r2SCAN+rVV10 with HSE06 band edges run on I4/mmm Y2BiO2(101) on P63mc InN(10-10) (remark: this method failed a lab check: a barrier's change between two metals on one substrate) finished: electron barrier = -0.70 eV, hole barrier = 1.39 eV
r2SCAN+rVV10 with dielectric-dependent hybrid r2SCAN band edges run on cubic GaSb (100)/chalcopyrite ZnSnSb₂ (100) junction, fit 3 (remark: not checked against measurements) finished: valence offset (film less substrate) = -0.12 eV, conduction offset (film less substrate) = 0.14 eV